Computed values

Task: estimate the HSE12s result for HfTiGe2O8 in I-4 (on the lattice of HfZrGe2O8).
Answer: calculated bandgap energy 4.41 eV

Q: What does GGA-PBEsol give for FeV3 in Pm-3n?
A: The formation energy per atom is -0.21 eV per atom.

Q: What does r2SCAN+rVV10 give for CrAu2O2 in P-3m1?
A: The formation energy per atom is -1.26 eV per atom.

Task: estimate the GGA-PBEsol result for barium fluorozirconate in Fm-3m.
Answer: Poisson's ratio from the Hill-averaged bulk and shear moduli 0.347

Task: estimate the SevenNet-0 (machine-learned potential) result for FeRuRhGe in F-43m.
Answer: formation energy per atom -0.28 eV per atom

Task: estimate the HSE06+D3(BJ) result for WTiV2S8 in Pmm2.
Answer: magnetic moment 0.15 μ_B/atom

Q: What does vdW-DF2 give for Ba2HFCl2 in P-4m2?
A: The lowest zone-center optical phonon frequency (negative if imaginary) is 76.90 cm⁻¹.

Q: What does GGA-PBEsol give for RbScO2 in R-3m (remark: without LO-TO splitting)?
A: The highest-frequency Γ mode without LO–TO splitting is 512 cm⁻¹.

Task: estimate the BLYP result for NbTa2TiC4 in P4/mmm (remark: doubtful: it includes the strain energy of another functional's geometry).
Answer: formation energy per atom -0.77 eV per atom

Task: estimate the vdW-DF3-opt2 result for hexagonal tungsten monocarbide in P-6m2 (shear strain of +2.25% between the [0001] and [11-20] directions).
Answer: density of states within about 0.2 eV of the Fermi energy 0.150 states/eV per atom, mean Fermi speed 5.295 10⁵ m/s, strain energy E_s 5.110 meV atom⁻¹ and shear stress 6.949 GPa

Task: estimate the OFR2 result for Al2Ga3InP6 in P3m1 (remark: doubtful).
Answer: electron effective mass 0.36 m_0

Task: estimate the r2SCAN meta-GGA result for Zn3AsCl2I in Pm.
Answer: average nearest-neighbor distance at the 4-coordinate As site 2.364 Å

Q: What does r2SCAN meta-GGA give for TaB3 in C2/m?
A: The EPC constant λ is 0.368 and the mean free path l_e of conduction electrons at room temperature is 12.23 nm.

Task: estimate the HSE06 hybrid DFT result for CV2 in P-3m1 (+1.2% [11-20] uniaxial strain) (remark: doubtful: the cells may differ in a second way, such as a distortion that only some of them made, so their differences needn't come from the stated change).
Answer: lowest zone-center optical phonon frequency (negative if imaginary) 255.4 cm⁻¹

Q: What does HISS give for In5N4As in Imm2?
A: The V/N is 17.1 A^3/atom.

Task: estimate the r2SCAN meta-GGA result for titanium in P6/mmm (+1.5% [0001] uniaxial strain).
Answer: unit-cell parameter a 4.556 Å, unit cell dimension c 2.867 Å, ρ 4.627 g cm⁻³, average nearest-neighbour interatomic distance 2.709 Å, shortest Ti–neighbor distance in the first coordination shell 2.630 Å and longest Ti bond length in the first coordination shell 2.995 Å
As measured, unstrained Ti (hexagonal, P63/mmc) has a density of 4.507 g/cm³ (298 K). As measured, unstrained Ti (ω, hP2, P6/mmm) has a = 4.625, c = 2.813 Å (metastable, decompressed).

Task: estimate the GGA-PBEsol result for manganese(II) tantalate in C2/m (lattice fixed to that of MnV2O6).
Answer: calculated bandgap energy 0.38 eV

Task: estimate the r2SCAN meta-GGA result for CsHgBiF6 in P3.
Answer: formation energy per atom -2.35 eV per atom

Q: What does revTPSS give for InGaTe2 in P3m1 (remark: doubtful: it includes the strain energy of another functional's geometry)?
A: The formation energy per atom is -0.28 eV per atom.

Task: estimate the r2SCAN meta-GGA result for Rb4Au4Se2TeS in Imm2.
Answer: V/N 33.7 A^3/atom

Task: estimate the AFQMC result for zinc-blende beryllium selenide.
Answer: B_0 82 GPa
Measurements on it find a bulk modulus of 92 GPa (zincblende).

Task: estimate the rMGGAC result for LiBrF2 in P63/mmc.
Answer: electron effective mass 0.91 m_0

Q: What does OFR2 give for Ni3Ba in R-3m (-1% [0001] uniaxial strain)?
A: The V/N is 18.6 A^3/atom.

Task: estimate the PET-OMat-S+D3(BJ) (machine-learned potential) result for Li6PN in P-6m2 ((1,1) superlattice).
Answer: V/N 10.8 A^3/atom